TiMoSe4 (space group C2/m), sheet, 1 layer
functional: HSE06+D3(BJ)
work function: 5.89 eV